Calculated properties

compound & case & functional & remark & result \\
\hline
bare TiN(100) & reaction [CH3O]* + Ru(tmm)(CO)3 → [CH3O]Ru(tmm)(CO)2* + CO (Ru(tmm)(CO)3 = tricarbonyl(trimethylenemethane)ruthenium) at a full inhibitor layer of trimethoxy(phenyl)silane (bound by SiPh(OMe)3 → SiC8H11O2* + CH3O*; 1.1 per nm²), 1.78 nm² cell, gas at 10 Pa & transition-state theory on optB88-vdW//r2SCAN+rVV10 & not checked against measurements; from a constrained structure, not a true saddle; with estimated vibrations & log10 of the net rate per site in s⁻¹, ignoring competing reactions (150 °C) -14.0; log10 of the net rate per site in s⁻¹, ignoring competing reactions (250 °C) -11.9; log10 of the net rate per site in s⁻¹, ignoring competing reactions (350 °C) -10.4 \\
β-Si$_3$N$_4$(0001) with Cl and NH coverages of 6.0 and 6.0 nm⁻² & tricarbonyl(trimethylenemethane)ruthenium adsorbed, supercell area of 1.50 nm² & HSE06-D3(BJ)//r2SCAN+rVV10 & not checked against measurements & molecular adsorption energy (negative if bound) -0.43 eV \\
chlorinated monoclinic HfO2(-111), with 2.3 terminal Cl and 6.9 bridging Cl per nm² & tricarbonyl(2,3-dimethylbutadiene)ruthenium adsorbed, 1.31 nm² cell & r2SCAN+rVV10 & includes the strain of a crowded layer & shortest distance from the molecule's H to the surface's Cl 2.82 Å; net Bader charge of the adsorbed molecule -0.01 e \\
W (110), bare & HfCl4 adsorbed on a full inhibitor layer of 1-octanethiol (bound by OctSH → C8H17S* + ½ H2; 6.1 per nm²), cell footprint 1.48 nm², gas pressure set to 10 Pa & transition-state theory on rev-vdW-DF2//r2SCAN+rVV10 & not checked against measurements; with estimated vibrations & log10 of the equilibrium fractional coverage by the intact molecule, ignoring reactions (250 °C) -11.0 \\
Ru (0001), bare & reaction Ru(tmm)(CO)3 → C7H5O3Ru* + H* (by C-H scission; Ru(tmm)(CO)3 = tricarbonyl(trimethylenemethane)ruthenium) at a full inhibitor layer of (3-aminopropyl)triethoxysilane (bound by APTES → SiC9H22NO3* + ½ H2; 1.3 per nm²), cell footprint 1.57 nm², gas pressure set to 10 Pa & transition-state theory on optB88-vdW//r2SCAN+rVV10 & not checked against measurements; with estimated vibrations & Arrhenius activation energy of the reaction from the adsorbed state (250 °C) 0.55 eV; log10 of the rate constant of the reaction from the adsorbed state in s⁻¹ (250 °C) 7.1; log10 of the reverse rate constant in s⁻¹ (250 °C) 6.3; log10 of the reaction probability per collision (250 °C) -4.3 \\
dried amorphous SiO2, with strained, exposed Si and 1.4 free OH per nm² & HfCl4 adsorbed, 1.45 nm² cell & transition-state theory on rev-vdW-DF2//r2SCAN+rVV10 & not checked against measurements; one patch of a glass that a learned potential made; the slab has a lower form & Arrhenius activation energy of molecular desorption (250 °C) 0.89 eV; log10 of the rate constant of molecular desorption in s⁻¹ (150 °C) 6.5; log10 of the rate constant of molecular desorption in s⁻¹ (250 °C) 8.6; log10 of the rate constant of molecular desorption in s⁻¹ (350 °C) 9.9; log10 of the rate constant of molecular desorption in s⁻¹ (450 °C) 10.9 \\
Cu (111), bare & tricarbonyl(trimethylenemethane)ruthenium adsorbed on a full inhibitor layer of 1,2,4-triazole (bound by triazole → C2H2N3* + ½ H2; 5.4 per nm²), less one molecule per cell,, supercell area of 1.48 nm² & optB88-vdW//r2SCAN+rVV10 & not checked against measurements; the inhibitors move aside, over an unknown barrier & molecular adsorption energy (negative if bound) -0.72 eV \\